First-principles data

CoSi(100) on top of hexagonal CdS(11-20) by r²SCAN+rVV10 (remark: this method failed a lab check: work of separation) → work of separation 1.09 J/m²
hexagonal CuI(11-20) on top of CrSBr(001) by r²SCAN+rVV10 → work of separation 0.16 J/m², shortest distance across 3.71 Å, interface dipole -0.55 eV